Simulation summary

[PBEsol] SnRuSr₂O₆ (I4/m), +1% [001] uniaxial strain: magnetic moment = 0.2 μB/atom